When K4CdCl6 (potassium cadmium chloride) in R-3c (+3% biaxial strain in (0001), no Poisson relaxation) is calculated with revM06, the calculated band gap is 6.79 eV.